Calculations on SrLaAu2P2 (strontium lanthanum gold phosphide) (P-3m1) (ε_[11-20] = -3.6%, uniaxial) with DFT (PBEsol) (remark: without LO-TO splitting) yield a highest zone-center phonon of 282 cm-1.